Computed values

When As₂LuO₈Sc (I4̄m2, No. 119) (+3% shear strain between [001] and [100]) is calculated with r2SCAN meta-GGA, the total energy per atom referenced to zero strain is 2.693 meV per atom and the τ_shear is 2.380 GPa. We ran GAM on AsGa₂N (Pmc2₁, No. 26) and found that its mean atomic volume is 18 A^3/atom.